Computed values

compound & space group & method & elastic constant C33 [GPa] & elastic constant C44 [GPa] & Poisson's ratio (Hill average) & longitudinal speed of sound in a polycrystal [km/s] & transverse speed of sound in a polycrystal [km/s] & elastic Debye temperature [K] \\
\hline
Nb$_{3}$Mo$_{3}$Ge$_{2}$Si & P$\bar{6}$2m, No. 189 & GGA-PBEsol & 324.0 & 132.4 & 0.287 & 6.510 & 3.556 & 473.8 \\
SrLaAg$_{2}$Sb$_{2}$ & P$\bar{3}$m1, No. 164 & HSE & 56.39 & 28.65 & 0.265 & 3.689 & 2.085 & 227.6 \\